{"compound": "LaPdSn", "space_group": "F-43m", "method": "MACE-MPA-0 (machine-learned potential)", "min. optical phonon freq. at Γ (imag. as negative) [cm⁻¹]": -42.45}
{"compound": "N2VZr", "space_group": "P4/mmm", "method": "SevenNet-0 (machine-learned potential)", "min. optical phonon freq. at Γ (imag. as negative) [cm⁻¹]": -139.6}
{"compound": "K3Li4NaS4", "space_group": "P-43m", "method": "PET-OMAD-S+D3(BJ) (machine-learned potential)", "min. optical phonon freq. at Γ (imag. as negative) [cm⁻¹]": -102.7}
{"compound": "MoW", "space_group": "Cmmm", "system": "(001) plane strained biaxially by -4.5%, remaining dimensions unchanged", "method": "PET-OMat-S (machine-learned potential)", "min. optical phonon freq. at Γ (imag. as negative) [cm⁻¹]": 158.2}
{"compound": "YSc2GaN4", "space_group": "R3m", "system": "on the lattice of YSc2InN4", "method": "DFT-r2SCAN", "min. optical phonon freq. at Γ (imag. as negative) [cm⁻¹]": 33.34, "average ε∞": 8.928, "zero-frequency electronic refractive index (directional average)": 2.988}
{"compound": "hexagonal O3Y2", "space_group": "P-3m1", "system": "biaxially strained by -2% in the (10-10) plane", "method": "DFT-PBEsol", "min. optical phonon freq. at Γ (imag. as negative) [cm⁻¹]": 144.3}
{"compound": "OSn6", "space_group": "P-31m", "method": "SevenNet-0 (machine-learned potential)", "min. optical phonon freq. at Γ (imag. as negative) [cm⁻¹]": -28.14}
{"compound": "Ag4HfNbSc2", "space_group": "Pmm2", "method": "PET-OMat-S (machine-learned potential)", "min. optical phonon freq. at Γ (imag. as negative) [cm⁻¹]": 41.89}
{"compound": "Cs2TeCl3Br3", "space_group": "R3m", "method": "DFT-PBE", "min. optical phonon freq. at Γ (imag. as negative) [cm⁻¹]": 24.79}
{"compound": "AlGaSb2", "space_group": "P-4m2", "system": "at a pressure of 1 GPa", "method": "DFT-PBE", "min. optical phonon freq. at Γ (imag. as negative) [cm⁻¹]": 58.17}
{"compound": "CdSSeZn", "space_group": "P3m1", "method": "DFT-PBE", "min. optical phonon freq. at Γ (imag. as negative) [cm⁻¹]": 35.31}
{"compound": "MoSTe3W", "space_group": "P3m1", "system": "uniaxial strain ε = +2% along [1-100]", "method": "rVV10", "min. optical phonon freq. at Γ (imag. as negative) [cm⁻¹]": 21.61}
{"compound": "NbFeSb", "space_group": "F-43m", "method": "PET-OMat-S (machine-learned potential)", "min. optical phonon freq. at Γ (imag. as negative) [cm⁻¹]": 204.8}
{"compound": "CoNi2Ru", "space_group": "Cc", "method": "SevenNet-l3i5 (machine-learned potential)", "min. optical phonon freq. at Γ (imag. as negative) [cm⁻¹]": 101.1}
{"compound": "GaIn2P3", "space_group": "Imm2", "method": "DFT-r2SCAN", "min. optical phonon freq. at Γ (imag. as negative) [cm⁻¹]": 70.48}
{"compound": "MnNi4", "space_group": "I4/mmm", "method": "PET-OMat-S (machine-learned potential)", "min. optical phonon freq. at Γ (imag. as negative) [cm⁻¹]": 127.7}